Calculated properties

With DFT (r2SCAN), we obtain for the BiAg₅Te₆ (010) surface (C2/m, No. 12) (6.2 Å thick layer) a density of states within about 0.2 eV of the Fermi energy of 0.768 states/eV per atom. With r2SCAN+rVV10, we obtain for As-site Sb (SbAs) (site 1 of 2) in Sc₈GeAs₅ (I4̄, No. 82) (on 1 of 10 sublattice sites) a substitutional energy of 1.07 eV. With DFT-LDA, we obtain for Sr substituting for Cs in CsRbTl2I4 (P2/m) (1 in 4) (remark: doubtful) a net spin magnetization integrated over the cell of 0.004 μ_B and a largest local magnetic moment (spin contribution) of 0.000 μ_B. Calculations on NbSr₂N₃ (C2/c, No. 15) with sX-LDA yield a calculated lowest direct band-gap energy E_dir of 3.041 eV. Calculations on AlNi₂Nb (P6₃/mmc, No. 194) with v2-sregTM yield a density of states within about 0.2 eV of the Fermi energy of 0.598 states/eV per atom. With hybrid DFT (HSE06), we obtain for a neutral Ta vacancy (VTa) (site 3 of 5) in ordered Ta₀.₈₇₅Nb₀.₁₂₅C (P2/m, No. 10) (32 atoms per supercell) a density of states within about 0.4 eV of the Fermi energy of 0.238 states/eV per atom. Calculations on RhIr₂Cr (I4/mmm, No. 139) with hybrid DFT (HSE06) (remark: doubtful: it includes the strain energy of another functional's geometry) yield a formation energy from the elements of -0.06 eV/atom. With DFT (PBEsol), we obtain for RuRb₂I₆ (Fm3̄m, No. 225) a Poisson's ratio (Voigt–Reuss–Hill average) of 0.321, a longitudinal sound speed in the polycrystalline material of 2.093 km/s, a polycrystalline shear wave velocity of 1.074 km/s and a ΘD (elastic) of 107.4 K. Calculations on neutral antisite Pd on the Ag sublattice (PdAg) (next to 8 Ba) in Ag₅PdBa₆ (C2/m, No. 12) (36 atoms per supercell) with WC yield a density of states within about 0.4 eV of the Fermi energy of 0.740 states/eV per atom. Calculations on the CuPtLa₂Ge₄ (010) surface (Amm2, No. 38) (10.9 Å thick layer) with hybrid DFT (HSE06) yield an E_vac − EF of 3.81 eV. With DFT (PBEsol), we obtain for Fe-site Mn (MnFe) (site 3 of 4) in Fe₁₃Si₃ (Pm3̄m, No. 221) (on 1 of 26 sublattice sites) an a-axis length of 5.536 Å, a ⟨d⟩ from the doped site to its 8 NNs of 2.391 Å and a per-atom volume change ΔV/V0 of -0.273 %. With HISS, we obtain for Zr3Ta2AlC2 (P3m1) a density of states within about 0.4 eV of the Fermi energy of 0.467 states/eV per atom. With hybrid DFT (HSE06), we obtain for Cu₃AgRh₂ (P4/mmm, No. 123) a calculated bandgap energy of 0.00 eV. Calculations on Al₅InN₄As₂ (R3, No. 146) with DD-RSH-CAM yield a calculated largest gap near EF of 1.758 eV and a calculated E_gap (HOMO-LUMO) of 1.758 eV. With DFT (PBEsol), we obtain for the ordered Cd₀.₂₅Zn₀.₇₅S (100) surface (Pmn2₁, No. 31) (9.6 Å thick layer) a VBM depth below vacuum of 6.06 eV. Calculations on V₂CaSr₂O₈ (Cm, No. 8) with hybrid DFT (HSE06) yield a formation energy from the elements of -2.97 eV/atom.